{"compound": "β-Ga2O3", "space_group": "C2/m", "system": "Ca on Ga's site next to Li on Ga's site, charge -1, on the Ga site with 4 O at 1.84 to 1.87 Å and the Ga site with 6 O at 1.94 to 2.07 Å, atom: Li with 4 O at 1.79 to 1.92 Å, part of the defect", "method": "r2SCAN ΔSCF", "remark": "such values missed their lab check, which had only other elements", "core-level Li 1s binding-energy shift (relative to Li on Ga's site at charge -2) [eV]": 0.40, "initial-state part of the Li 1s shift (relative to Li on Ga's site at charge -2) [eV]": 0.57, "final-state (screening) part of the Li 1s shift (relative to Li on Ga's site at charge -2) [eV]": -0.17}